Simulation summary

At the BEEF-vdW on rev-vdW-DF2 geometries level, an ordered monolayer of the carboxylic acid C9H18O2 (R-COOH → RCOO* + ½ H2, R = octyl) on bare Ni(111) substrate (3.85 molecules per nm², 1 per cell) (remark: not checked against measurements; uncertain by about 0.2 μB) shows an adsorption-induced change in the spin magnetic moment of the ferromagnetic slab of 0.2 μB per molecule.

According to optB88-vdW on rev-vdW-DF2 geometries, an ordered monolayer of the carboxylic acid C13H10O2 (R-COOH → RCOO* + ½ H2, R = biphenyl-4-yl) on bare Co(0001) (4.76 molecules per nm², 2 per cell) (remark: not checked against measurements; uncertain by about 0.2 μB) has an adsorption-induced change in the spin magnetic moment of the ferromagnetic slab of -0.2 μB per molecule.